LAK on r2SCAN geometries run on amorphous InGaZnO4 of low density (5.53 g/cm³), Zn atom (neighbours O at 1.93, 1.98, 2.06 and 2.13 Å; nearest metal Zn at 2.80 Å; 3.3 Å from the defect) at interstitial H (charge +1; as a hydroxyl; nearest metals In at 2.5 Å, Zn at 2.6 Å, Zn at 2.8 Å, Ga at 2.9 Å and Zn at 3.2 Å) (remark: such values missed their lab check; a learned potential made the glass) finished: ⁶⁷Zn quadrupolar coupling constant C_Q = 34.0 MHz, EFG asymmetry parameter η = 0.51